Simulation summary

rhombohedral Ag1 Au2 Co3 Sb6 (R-3) by PBEsol => density of states N(E) averaged over approximately E_F ± 0.4 eV 0.651 states/eV per atom
CrAu3 (I4/mmm) by mBEEF => density of states N(E) averaged over approximately E_F ± 0.4 eV 0.267 states/eV per atom, maximum atom-resolved spin moment 3.876 μB
tetragonal Mn3 Rh1 (P-4m2) by r²SCAN => density of states N(E) averaged over approximately E_F ± 0.4 eV 0.638 states/eV per atom, maximum atom-resolved spin moment 3.339 μB; vs experiment: Mn3 Rh1 (phase not stated): ordered moment = 3.6 μB (for Mn, 77 K, neutron diffraction)
tetragonal Fe2 Hf1 Mg4 Rh8 Zr1 (I4/mmm) by MS-B86bl (remark: doubtful: the average over energy may be far from the value at the Fermi level itself, and can even change the other way) => density of states N(E) averaged over approximately E_F ± 0.4 eV 0.308 states/eV per atom, electron spin polarization in an energy window around E_F 6.18 %
FeCoMn (Pnma) by TM => density of states N(E) averaged over approximately E_F ± 0.4 eV 1.234 states/eV per atom
tetragonal Ag1 Co2 Cu1 (P4mm) by HSEsol (remark: doubtful: the cells may be in different spin or electronic states, so their differences needn't come from the stated change) => density of states N(E) averaged over approximately E_F ± 0.4 eV 0.394 states/eV per atom, electron spin polarization in an energy window around E_F -43.72 %, maximum atom-resolved spin moment 2.067 μB
tetragonal As3 B2 In4 Sb3 (P-4m2) by LDA => density of states N(E) averaged over approximately E_F ± 0.4 eV 0.164 states/eV per atom
rhombohedral Te3 W4 (R-3m) by SCAN+rVV10 => density of states N(E) averaged over approximately E_F ± 0.4 eV 0.707 states/eV per atom